First-principles data

compound & space group & case & theory & result \\
\hline
TlCrVI$_6$ (11$\bar{2}$0) & #149 & 3.5 Å slab & PBEsol & largest single-site spin moment (m$_{max}$) 3.619 Bohr magnetons \\
PbB$_2$Se$_4$ (100) & #97 & 14.8 Å slab & HSE06 & CBM depth below vacuum 3.72 eV \\
VPtSe4 & - & W substituting for V in a sheet, 1 in 6 & r2SCAN & unit cell dimension a 3.587 Å; b 5.975 Å; distance between the outermost atomic planes 3.522 Å; mean dopant-site bond length (CN = 6) 2.560 Å; relative change in area per atom 0.340 % \\
ZnNi$_2$Se$_4$ & #141 & neutral zinc-on-nickel antisite defect, pure-element reservoirs, 28-atom supercell & r2SCAN & ΔE$_f$ -0.27 eV \\